First-principles data

cubic Sc₂Ir₆B(111) (space group Fm-3m, no. 225), 18.4 Å film; r2SCAN meta-GGA; mean distance to the nearest neighbour: 2.238 Å; distance between the film's outermost nuclei: 16.30 Å; shortest distance between two atoms: 2.058 Å
monoclinic RhSbSe₄ (space group C2/m, no. 12); r2SCAN meta-GGA; theoretical band gap: 0.65 eV